rVV10 run on FeOI in P2/c finished: mean distance d_avg of the 2 nearest atoms from the I site = 2.772 angstrom
PBEsol run on NaO₂I in C2/c finished: mean distance d_avg of the 2 nearest atoms from the I site = 1.900 angstrom
r2SCAN run on SrHOI in C2/m finished: mean distance d_avg of the 2 nearest atoms from the I site = 3.107 angstrom